Computed values

* AlGaIn2S6 (R3, rhombohedral): HSE06@PBE calculated band gap 1.94 eV